First-principles data

We ran ωB97X-V on the product complex of the gas-phase ligand exchange WH2(O)F2 + AlH3 → WH3(O)F + AlH2F (singlet) and found that its Al-F internuclear distance for the bond formed in going from reactants to products is 1.65 Å and its Mayer bond order of the Al–F bond formed in the reaction is 1.10.